First-principles data

## rutile GeO2 (P42/mnm) with Zr on 2.08% of the Ge sites (7.5×10²⁰ cm⁻³), periodic array of neutral dopants, at the undoped r2SCAN lattice, no spin-orbit coupling
TASK on r²SCAN geometries results
remark: not checked against measurements
centroid of the lowest Zr d-derived conduction-band level above the VBM: 5.12 eV
onset of the lowest Zr d-derived states in the conduction band above the valence band maximum: 5.04 eV
E_top of the lowest Zr d level in the CB above E_v: 5.21 eV
occupancy of the lowest-energy Zr d-like state in the CB: 0.0 %
PDOS weight on Zr of the lowest Zr-d conduction-band level: 64 %